Relaxed structures from a DFT study of interstitial H near the interface of HfO2/SiO2 on Si(001) (model 2)

They can include metastable forms and reference structures, such as a clean host or a free molecule. Learned potentials proposed many of the starting structures, and made any amorphous part.

A periodic cell (H9Hf66O260Si244, charge +1), relaxed in HSE06:
579
Lattice="10.8885 10.8885 0 -10.8885 10.8885 0 -0.2638 -0.329 39.0348" pbc="T T T"
O -2.937 7.974 0.205
O 7.95 7.975 0.209
O 2.734 8.064 0.269
O 2.731 18.954 0.267
O -8.221 13.455 0.362
O 2.669 13.46 0.36
Si 1.645 6.893 0.61
Si -1.871 9.165 0.565
Si 9.014 9.168 0.572
Si -3.533 12.506 0.648
Si 1.646 17.779 0.611
Si -1.926 3.427 0.744
Si -4.051 6.873 0.684
Si 6.838 6.875 0.693
Si -7.052 9.181 0.749
Si 3.839 9.182 0.749
Si -9.315 12.31 0.75
Si 1.578 12.311 0.743
Si 7.343 12.503 0.659
Si -1.918 14.319 0.742
Si -7.141 14.589 0.812
Si 3.752 14.591 0.807
Si -0.118 8.017 1.749
Si -0.118 18.905 1.749
Si -2.867 5.232 1.923
Si -5.423 13.397 1.867
Si 5.461 13.399 1.875
Si -2.864 16.12 1.923
Si -0.122 2.526 1.972
Si -8.223 10.718 2.048
Si -2.799 10.749 2.045
Si 2.667 10.72 2.046
Si -0.116 13.413 1.97
Si 2.615 5.305 2.072
Si -5.527 8.023 2.085
Si 5.36 8.025 2.09
Si 8.086 10.749 2.054
Si 2.62 16.194 2.071
Si -1.428 6.627 3.205
Si -1.427 17.516 3.206
Si 1.204 3.937 3.347
Si 1.212 9.335 3.266
Si -6.797 12.079 3.315
Si 4.089 12.079 3.318
Si -4.198 14.798 3.328
Si 1.207 14.825 3.345
Si 6.689 14.801 3.331
Si 1.211 20.222 3.268
Si 4.017 6.62 3.408
Si -4.195 9.425 3.399
Si 6.693 9.424 3.406
Si -1.372 12.027 3.391
Si 9.515 12.027 3.395
Si 4.019 17.51 3.408
Si -2.778 7.993 4.63
Si -8.226 13.454 4.634
Si 2.662 13.454 4.636
Si -2.777 18.88 4.632
Si -0.13 5.306 4.684
Si 2.597 8.004 4.663
Si -0.052 10.668 4.732
Si -2.794 13.433 4.662
Si 8.093 13.435 4.664
Si -5.528 16.131 4.732
Si 5.359 16.133 4.734
Si -0.128 16.193 4.683
Si 2.598 18.892 4.663
Si -0.051 21.557 4.734
Si -5.543 10.744 4.765
Si 5.344 10.744 4.769
Si -1.464 3.919 6.038
Si -4.144 6.636 6.018
Si 1.261 6.641 6.034
Si -6.931 9.354 6.05
Si -9.563 12.072 6.017
Si 1.324 12.072 6.017
Si -1.463 14.807 6.036
Si -4.144 17.522 6.018
Si 1.261 17.529 6.034
Si -1.444 9.328 6.056
Si 3.956 9.353 6.051
Si -4.15 12.103 6.062
Si 6.738 12.103 6.064
Si -6.904 14.791 6.067
Si 3.984 14.791 6.069
Si -1.444 20.216 6.058
Si -0.062 2.546 7.359
Si -2.812 5.28 7.402
Si 2.622 5.285 7.4
Si -5.538 7.982 7.373
Si -0.082 7.98 7.417
Si 5.351 7.981 7.373
Si -8.255 10.721 7.422
Si -2.807 10.714 7.4
Si 2.632 10.72 7.422
Si 8.081 10.714 7.401
Si -0.063 13.435 7.359
Si -5.511 13.452 7.421
Si 5.377 13.452 7.422
Si -2.812 16.167 7.402
Si 2.622 16.174 7.401
Si -0.081 18.868 7.417
Si 1.271 3.912 8.743
Si -4.176 9.335 8.737
Si 6.712 9.334 8.737
Si -6.871 12.073 8.749
Si -1.431 12.087 8.732
Si 4.017 12.073 8.749
Si 9.458 12.087 8.732
Si 1.271 14.8 8.744
Si -1.45 6.624 8.762
Si 3.992 6.639 8.765
Si 1.267 9.351 8.774
Si -4.158 14.824 8.784
Si 6.73 14.825 8.785
Si -1.45 17.512 8.761
Si 3.992 17.528 8.765
Si 1.268 20.24 8.773
Si -0.104 5.255 10.109
Si -2.814 7.983 10.112
Si 2.639 8.006 10.146
Si -5.525 10.697 10.091
Si -0.131 10.691 10.105
Si 5.363 10.697 10.09
Si 2.662 13.45 10.08
Si -8.226 13.45 10.08
Si -2.748 13.474 10.119
Si 8.14 13.474 10.118
Si -0.104 16.143 10.109
Si -5.536 16.176 10.136
Si 5.353 16.176 10.136
Si -2.814 18.871 10.112
Si 2.639 18.895 10.146
Si -0.13 21.579 10.105
Si -9.623 12.076 11.36
Si -4.125 12.061 11.38
Si 1.266 12.075 11.36
Si 6.764 12.061 11.379
Si -4.16 6.639 11.494
Si 1.23 6.623 11.453
Si -1.492 9.34 11.505
Si -6.868 9.375 11.503
Si 4.02 9.374 11.502
Si -6.874 14.787 11.48
Si 4.014 14.787 11.48
Si -4.16 17.527 11.494
Si 1.23 17.511 11.452
Si -1.491 20.228 11.504
Si -1.414 3.941 11.557
Si -1.414 14.829 11.557
Si 0.024 2.516 12.808
Si 2.603 5.272 12.784
Si -2.856 10.745 12.836
Si 8.032 10.745 12.835
Si -8.303 10.774 12.756
Si 2.585 10.773 12.756
Si -5.441 13.384 12.756
Si 0.024 13.404 12.808
Si 5.448 13.384 12.755
Si 2.603 16.161 12.784
Si -2.839 5.297 12.919
Si -0.147 7.944 12.853
Si -5.467 8.034 12.867
Si 5.42 8.033 12.867
Si -2.838 16.185 12.92
Si -0.146 18.833 12.853
Si -1.396 1.182 14.109
Si 4.003 6.624 14.089
Si 1.26 9.36 14.085
Si -6.917 12.139 14.079
Si -1.396 12.071 14.109
Si 3.972 12.138 14.078
Si 4.004 17.512 14.087
Si 1.261 20.249 14.084
Si 1.379 3.847 14.225
Si -4.155 14.702 14.229
Si 1.38 14.734 14.225
Si 6.734 14.701 14.228
Si -1.542 6.691 14.349
Si -4.224 9.482 14.312
Si 6.664 9.48 14.311
Si -1.541 17.579 14.35
Si -5.926 15.781 15.304
Si 4.963 15.782 15.303
Si -0.346 4.931 15.372
Si -8.079 8.172 15.359
Si 2.807 8.171 15.361
Si -0.237 10.538 15.429
Si -7.495 14 15.413
Si 3.396 13.999 15.412
Si -0.344 15.819 15.373
Si -0.237 21.426 15.429
Si -2.504 2.663 15.536
Si -6.013 10.542 15.531
Si 4.877 10.54 15.53
Si -2.503 13.552 15.536
Si -2.604 8.464 15.687
Si 8.284 8.464 15.685
O -1.459 3.861 15.899
O -7.016 9.298 15.891
O 3.872 9.297 15.892
O -1.458 14.75 15.9
O -1.355 9.47 16.004
O -1.355 20.357 16.003
O 2.089 7.476 16.646
H -10.476 11.172 16.609
H 0.413 11.172 16.609
O 2.093 18.362 16.643
H 5.267 5.244 16.721
O 0.435 5.357 16.716
H 5.268 16.133 16.72
O 0.44 16.242 16.717
O -2.833 12.788 16.939
O 8.055 12.788 16.94
O -5.834 11.287 16.982
O 5.058 11.284 16.981
O -7.097 13.594 16.985
O 3.796 13.593 16.983
O -3.316 8.327 17.179
O 7.571 8.327 17.177
Si 1.183 6.49 17.522
Si 1.187 17.378 17.52
Si -6.24 12.571 17.896
Si 4.651 12.568 17.894
O 0.022 7.371 18.213
O 0.024 18.263 18.205
Si -3.28 12.35 18.432
Si 7.611 12.349 18.434
O -3.309 10.713 18.51
O 7.587 10.711 18.512
O 2.117 5.646 18.55
Si -3.309 9.102 18.606
Si 7.578 9.101 18.605
O 6.085 12.945 18.594
O -4.804 12.95 18.591
O 2.121 16.539 18.552
O -6.994 7.438 19.1
O 3.9 7.424 19.097
O -7.292 12.381 19.146
O 3.593 12.374 19.14
O -2.006 8.597 19.442
O -6.731 9.964 19.418
O 4.142 9.953 19.413
O -2.012 19.472 19.443
O -2.243 2.037 19.55
O -4.563 8.543 19.506
O 6.321 8.546 19.503
O -2.244 12.923 19.549
Si -0.545 7.908 19.607
Si -0.543 18.795 19.602
Si 3.062 6.188 19.722
Si 3.065 17.084 19.723
Si 4.752 8.544 19.884
Si -6.132 8.551 19.889
Si -7.255 11.227 20.242
Si 3.629 11.221 20.237
O 4.154 5.157 20.275
O 0.565 8.785 20.317
O 4.163 16.06 20.277
O 0.566 19.672 20.313
O -0.417 3.806 20.584
O -0.923 6.605 20.567
O -0.414 14.686 20.586
O -0.917 17.487 20.556
Si -1.242 2.402 20.803
O -4.12 5.813 20.784
Si -1.241 13.283 20.802
O -4.126 16.69 20.767
O 2.016 6.579 20.93
O 2.018 17.471 20.931
O -0.159 1.158 20.997
O -8.666 10.781 20.958
O 2.222 10.78 20.962
O -0.161 12.038 20.993
Si -5.483 15.999 21.292
Si 5.408 16.012 21.302
O -6.632 8.381 21.444
O 4.253 8.373 21.439
O -6.316 11.578 21.496
O 4.578 11.574 21.482
Hf -2.633 6.728 21.686
Hf 1.951 8.523 21.734
O 6.987 10.489 21.747
O -5.32 14.454 21.688
O 5.569 14.465 21.693
Hf -2.637 17.611 21.662
Hf 1.955 19.414 21.73
Hf 0.241 5.255 21.822
O -3.906 10.488 21.755
Hf 0.239 16.141 21.818
Si -9.877 11.446 21.923
Si 1.009 11.444 21.924
O -2.104 2.454 22.186
O -2.101 13.334 22.186
O -1.791 8.666 22.267
O -1.795 19.55 22.254
Si -5.208 11.123 22.534
Si 5.682 11.119 22.523
O 6.816 7.96 22.631
O -4.068 7.969 22.655
Si -3.199 9.371 22.701
Si 7.683 9.362 22.689
O -10.213 10.032 22.7
O 0.676 10.034 22.709
O -1.701 5.46 22.795
O -5.813 5.765 22.817
O 5.077 5.754 22.808
O -1.71 16.347 22.777
O -9.237 12.489 22.93
O 1.642 12.494 22.928
O 0.57 7.381 23.001
O 0.57 18.266 22.999
O -0.003 3.75 23.091
O -0.009 14.646 23.098
O 2.038 15.925 23.149
O 2.036 5.041 23.154
O -7.968 8.2 23.538
O 2.921 8.2 23.538
O -4.827 12.392 23.481
O 6.06 12.388 23.473
Hf -5.966 7.733 23.636
Hf 4.921 7.73 23.621
Hf -5.492 14.44 23.622
Hf 5.4 14.435 23.627
O -5.506 9.997 23.696
O 5.382 9.988 23.678
Hf -1.776 3.35 23.916
Hf -1.78 14.231 23.915
Hf -0.517 8.88 24.045
Hf -0.527 19.76 24.023
Hf 1.622 3.204 24.131
O 8.093 10.032 24.104
O -2.785 10.056 24.107
Hf 1.618 14.092 24.132
O -3.693 3.998 24.286
O -7.203 13.706 24.336
O 3.68 13.703 24.329
O -3.695 14.886 24.284
Hf 1.96 6.58 24.485
Hf 1.964 17.462 24.477
O -1.933 7.744 25.004
O -1.928 18.616 24.987
O -0.124 2.434 25.219
O 3.826 6.562 25.187
Hf -4.214 11.283 25.239
Hf 6.68 11.286 25.231
O -0.13 13.319 25.224
O 3.823 17.458 25.194
O -4.738 7.519 25.306
O 6.154 7.516 25.283
O -2.627 12.764 25.275
O 8.268 12.761 25.262
O 0.65 5.26 25.391
O 0.062 10.275 25.437
O 0.656 16.143 25.385
O 0.05 21.156 25.411
O 0.659 7.858 25.64
O 0.663 18.742 25.644
O -1.785 4.496 25.924
O -5.662 15.252 25.89
O 5.218 15.251 25.878
O -1.784 15.377 25.922
Hf -0.922 6.358 26.141
Hf -0.92 17.235 26.133
O 2.049 3.36 26.151
O -5.055 12.839 26.177
O 5.835 12.842 26.163
O 2.046 14.239 26.153
Hf -1.084 0.852 26.282
Hf -1.088 11.739 26.294
Hf -3.709 3.598 26.399
Hf 7.507 8.572 26.437
O 5.718 10.024 26.441
Hf -6.974 13.611 26.447
Hf 3.917 13.609 26.435
Hf -3.709 14.477 26.391
Hf -3.391 8.572 26.466
O -5.174 10.026 26.46
O -2.684 10.506 26.564
O 8.21 10.505 26.551
Hf 5.185 6.287 26.747
Hf -5.703 6.279 26.761
Hf 0.231 3.725 27.028
Hf 0.23 14.608 27.031
Hf -9.717 9.427 27.112
Hf 1.189 9.45 27.154
O -7.566 11.823 27.215
O 3.326 11.816 27.209
O -7.83 8.807 27.315
O 3.072 8.774 27.288
O -4.028 5.232 27.53
O -1.909 7.59 27.503
O -4.005 16.13 27.523
O -1.89 18.487 27.484
O -1.148 2.334 27.683
O -1.153 13.221 27.699
O 6.289 7.761 27.841
O 0.065 0.055 27.875
O -0.184 5.569 27.89
O -4.612 7.765 27.871
O 0.029 10.941 27.902
O -0.178 16.459 27.882
Hf 4.499 10.118 28.128
O 3.834 6.146 28.232
Hf -6.382 10.133 28.15
O 3.816 17.05 28.231
O -3.624 13.706 28.317
O 7.262 13.691 28.313
O 3.844 14.308 28.346
O -7.049 14.311 28.36
O 1.118 2.708 28.53
O 0.764 8.064 28.514
O 1.114 13.581 28.528
O 0.777 18.977 28.542
O -4.422 10.106 29.117
O 6.454 10.095 29.088
Hf 2.738 7.638 29.235
O 2.379 10.277 29.208
Hf -8.06 12.634 29.176
Hf 2.843 12.637 29.167
Hf -0.96 7.131 29.304
O -8.463 10.342 29.27
O -6.218 11.793 29.348
Hf -0.958 18.048 29.296
Hf 2.743 18.533 29.251
Hf -0.398 1.386 29.439
O 4.656 11.753 29.368
Hf -3.724 4.496 29.526
Hf -0.386 12.276 29.458
Hf -3.704 15.433 29.483
O -6.456 8.606 29.648
O 4.431 8.595 29.629
O 8.624 11.608 29.638
Hf -4.265 12.174 29.562
Hf 6.628 12.161 29.567
O -2.272 11.659 29.728
O -2.033 5.476 29.772
O -2.002 16.37 29.785
Hf -4.517 8.104 29.913
Hf 6.39 8.139 29.881
Hf 4.108 4.697 30
O -5 5.995 29.978
O 5.909 6.015 29.977
Hf 4.107 15.572 30.008
O -2.376 8.397 30.13
O -2.358 19.304 30.092
O -5.188 14.118 30.26
O 5.676 14.064 30.265
O 2.684 5.973 30.487
O -9.487 12.184 30.541
O 1.427 12.154 30.537
O 2.699 16.882 30.499
O -0.378 10.406 30.799
O 2.903 14.08 30.823
O -0.361 21.311 30.797
O 2.939 3.172 30.875
O -0.436 2.873 31.038
O -0.161 6.464 31.012
O -0.409 13.777 31.048
O -0.12 17.387 31.003
O 1.885 8.227 31.051
O 1.958 19.167 31.109
Hf -9.234 10.242 31.194
Hf 1.653 10.198 31.189
Hf -2.34 10.253 31.242
Hf 8.539 10.295 31.263
O -3.042 3.821 31.373
O -3.012 14.75 31.403
O 7.043 11.992 31.503
O -3.974 12.062 31.525
Hf -1.203 4.74 31.579
Hf -1.125 15.667 31.582
O -4.158 9.247 31.698
O 6.777 9.201 31.682
Hf 1.339 2.733 32.035
O -7.441 10.692 32.028
Hf 1.37 13.615 32.038
O 3.388 10.419 32.07
O -5.914 15.616 32.148
O 4.934 15.57 32.143
Hf 1.561 6.544 32.236
Hf 6.17 13.742 32.329
Hf -4.587 13.871 32.253
Hf 1.598 17.458 32.255
O 0.799 4.601 32.475
O -5.39 7.33 32.506
O 0.837 15.508 32.47
O 5.405 7.416 32.589
O -9.788 11.62 32.936
O 1.137 11.63 32.927
O 4.738 12.487 32.916
Si -6.099 5.972 33.132
Si -4.691 8.665 33.12
Si 6.193 8.735 33.133
Si 4.761 6.012 33.152
O -2.043 10.343 33.219
O 8.868 10.338 33.233
O -1.881 5.39 33.295
O 3.197 6.237 33.332
Si 4.205 11.03 33.308
O -1.855 16.282 33.289
O 3.243 17.188 33.332
Si -6.731 10.905 33.424
O -5.96 12.391 33.397
O 0.607 7.612 33.592
O 0.611 18.491 33.613
O -5.733 9.705 33.808
O 5.295 9.914 33.767
O -3.47 8.423 34.152
O 7.413 8.432 34.16
O -4.371 14.218 34.202
O 6.601 14.22 34.183
H -5.724 12.73 34.273
O 1.594 2.602 34.413
Si 1.679 11.817 34.442
O 1.592 13.514 34.39
O -5.246 5.763 34.472
O 5.623 5.783 34.488
Si -9.287 11.797 34.459
Si -2.328 9.533 34.593
Si 8.558 9.534 34.606
O -7.819 11.145 34.621
O 3.166 11.247 34.572
Si -1.634 5.154 34.859
Si -1.625 16.043 34.858
O -0.682 3.824 34.999
O -0.683 14.712 35
Si 0.058 7.648 35.094
Si 0.054 18.535 35.112
Si -4.468 4.546 35.208
O -0.961 8.907 35.208
Si -4.49 15.46 35.218
O -0.964 19.79 35.222
O -0.834 6.371 35.52
Si 0.81 14.46 35.544
O -0.842 17.259 35.536
Si 0.802 3.57 35.555
O 0.768 11.292 35.65
O -2.994 4.988 35.7
O -10.207 11.297 35.662
O -3 15.864 35.674
O 1.644 4.897 35.783
O -2.988 10.385 35.821
O 7.912 10.391 35.834
O 1.637 15.796 35.775
O 1.347 7.541 36.106
O 1.344 18.432 36.123
O -5.404 15.157 36.506
O 5.495 15.154 36.495
Si 1.934 6.171 36.767
Si 1.939 17.057 36.771
O 0.712 2.668 36.886
O 0.726 13.553 36.871
Si 0.193 1.137 37.04
O 3.55 6.174 36.955
Si 0.235 12.011 37.013
O 3.554 17.057 36.952
O -1.401 1.091 37.145
O -1.364 11.949 37.09
Si -2.539 10.852 37.306
Si 8.326 10.857 37.324
Si 4.685 5.182 37.575
Si 4.696 16.063 37.561
O 7.093 11.545 38.139
O -3.765 11.561 38.119
O 1.142 5.893 38.164
O -1.908 9.628 38.178
O 8.975 9.634 38.188
O 1.147 16.773 38.168
O -10.044 11.348 38.34
O 0.856 11.346 38.334
H -1.816 3.494 38.396
O -5.119 6.047 38.392
O 5.765 6.047 38.401
H -1.807 14.377 38.391
O 3.949 4.092 38.48
O 3.961 14.981 38.479
H -6.689 9.447 38.574
H 4.203 9.445 38.574
